At the detailed balance with unit sticking on optB88-vdW//rev-vdW-DF2 level, Al(CH3)2Br_ads on molybdenum (321) (remark: the same calculation in rev-vdW-DF2 missed its lab check on binding energies; some starts fell apart, so it may be short-lived) shows a desorption rate constant at 200 °C, log10(k/s⁻¹) of -10.8, a desorption rate constant at 300 °C, log10(k/s⁻¹) of -5.6 and a desorption rate constant at 400 °C, log10(k/s⁻¹) of -2.1.